ZrPt4S7Se3 [P3m1] was studied in LDA, where its electronic DOS in a window of about ±0.4 eV centered on the Fermi energy equals 0.127 states/eV per atom.

Within r²SCAN, SnRh₄Y₂Mg₂Si₃ [P-1] (ordered P-1 structure with 42% unlike-atom pairs) is found to have an electronic DOS in a window of about ±0.4 eV centered on the Fermi energy of 0.421 states/eV per atom and a ΔE vs. Cm order of -5.572 meV per atom.

Within GGA-PBEsol, Cu₂BeGeSe₄ [Ama2] is found to have an electronic DOS in a window of about ±0.4 eV centered on the Fermi energy of 0.361 states/eV per atom.

GaScYLaC [Pmmm] (+1.6% (001) biaxial strain) was studied in r²SCAN, where its electronic DOS in a window of about ±0.4 eV centered on the Fermi energy equals 0.445 states/eV per atom, its E_strained − E_unstrained equals 5.516 meV per atom and its half-trace of the in-plane stress tensor (compression negative) equals 2.338 GPa.

TaV2Ni6Hg3 [Cmmm] (on the lattice of TaV2Ni6Zn3) was studied in r²SCAN+rVV10, where its electronic DOS in a window of about ±0.4 eV centered on the Fermi energy equals 0.642 states/eV per atom.

Within GGA-PBEsol, ZnCu₂MgO₄ [Pmm2] (ordered Pmm2 structure with 67% unlike-atom pairs) is found to have an electronic DOS in a window of about ±0.4 eV centered on the Fermi energy of 0.481 states/eV per atom and a configurational energy relative to the ordered Pmm2 structure containing 100% unlike pairs of 35.22 meV per atom.

Within GGA-PBEsol, AlMn₅Pt₆ [C2/m] (remark: not the ground state) is found to have an electronic DOS in a window of about ±0.4 eV centered on the Fermi energy of 0.791 states/eV per atom, a spin polarization ratio near the Fermi energy of -0.47 % and a largest atomic spin magnetic moment of 3.608 μ_B.

Cd₂Co₂AuRhTa₂ [P-4m2] was studied in r²SCAN, where its electronic DOS in a window of about ±0.4 eV centered on the Fermi energy equals 0.468 states/eV per atom, its spin polarization ratio near the Fermi energy equals 7.98 % and its largest atomic spin magnetic moment equals 1.596 μ_B.

Within r²SCAN, Sn₃Cu₅Ni₄ [P3m1] (-0.5% (11-20) biaxial strain) is found to have an electronic DOS in a window of about ±0.4 eV centered on the Fermi energy of 0.447 states/eV per atom, an E_strained − E_unstrained of 0.490 meV per atom and a half-trace of the in-plane stress tensor (compression negative) of -1.211 GPa.

Within LDA, AlGa₅N₃As₃ [P3m1] is found to have an electronic DOS in a window of about ±0.4 eV centered on the Fermi energy of 0.116 states/eV per atom.

Within rev-vdW-DF2, Sn₃Nb₂SSe₉ [P3m1] (+4.5% (0001) biaxial strain) is found to have an electronic DOS in a window of about ±0.4 eV centered on the Fermi energy of 0.397 states/eV per atom, an E_strained − E_unstrained of 36.27 meV per atom and a half-trace of the in-plane stress tensor (compression negative) of 5.009 GPa.

Within r²SCAN, Ni4AgPdSn8 [C2/m] is found to have an electronic DOS in a window of about ±0.4 eV centered on the Fermi energy of 0.337 states/eV per atom.

Ru₃TaO₈ [R-3] was studied in AM05, where its electronic DOS in a window of about ±0.4 eV centered on the Fermi energy equals 0.707 states/eV per atom.

Ag₃GeS₄ [Pmn2₁] was studied in r²SCAN, where its electronic DOS in a window of about ±0.4 eV centered on the Fermi energy equals 0.594 states/eV per atom.

Within HSE, TiFeIrZn [F-43m] (spins up-up-down-down) is found to have an electronic DOS in a window of about ±0.4 eV centered on the Fermi energy of 0.302 states/eV per atom and a largest atomic spin magnetic moment of 3.108 μ_B.

Within GGA-PBEsol, Pd₄Se [P-42₁c] is found to have an electronic DOS in a window of about ±0.4 eV centered on the Fermi energy of 0.536 states/eV per atom.

Within PBEsol+D3, AsS [Cmc2₁] (at a pressure of 4.5 GPa) is found to have an electronic DOS in a window of about ±0.4 eV centered on the Fermi energy of 0.359 states/eV per atom.

Ge₃Si₂C [P3m1] (at a pressure of 8 GPa) was studied in GFN1-xTB (tight binding), where its electronic DOS in a window of about ±0.4 eV centered on the Fermi energy equals 0.196 states/eV per atom.

MnNi5Cu6 [Immm] was studied in r²SCAN+rVV10, where its electronic DOS in a window of about ±0.4 eV centered on the Fermi energy equals 0.857 states/eV per atom, its spin polarization ratio near the Fermi energy equals -44.57 % and its largest atomic spin magnetic moment equals 3.850 μ_B.

NbSn₂TiSe₃S₅ [Pm] was studied in rev-vdW-DF2, where its electronic DOS in a window of about ±0.4 eV centered on the Fermi energy equals 0.304 states/eV per atom.

Within LDA, W2Pd2AgAu [Imma] (at 12 GPa) is found to have an electronic DOS in a window of about ±0.4 eV centered on the Fermi energy of 0.444 states/eV per atom.

Within HISS, AgAu₂Y₃Cd₂Mg [Amm2] (ordered Amm2 structure with 33% unlike-atom pairs) is found to have an electronic DOS in a window of about ±0.4 eV centered on the Fermi energy of 0.541 states/eV per atom.

Within r²SCAN+rVV10, Pd₄Co₂Fe₂As₃P [Fmm2] is found to have an electronic DOS in a window of about ±0.4 eV centered on the Fermi energy of 0.743 states/eV per atom.

Within GGA-PBEsol, Fe₉Hf₂Sc [R-3m] is found to have an electronic DOS in a window of about ±0.4 eV centered on the Fermi energy of 1.054 states/eV per atom, a spin polarization ratio near the Fermi energy of -6.91 % and a largest atomic spin magnetic moment of 1.794 μ_B.